Task: estimate the r2SCAN meta-GGA result for tetragonal Pb<sub>4</sub>SbBiO in I4mm, no. 107.
Answer: lowest optical phonon at the zone centre (negative if imaginary) -32.65 cm⁻¹